Calculated properties

| compound | theory | smallest cross-interface atomic separation [Å] | interface dipole barrier [eV] |
|---|---|---|---|
| Fm-3m Al(111) on P63/mmc SrCuAs(11-20), fit 4 | r²SCAN+rVV10 | 2.50 | 0.900 |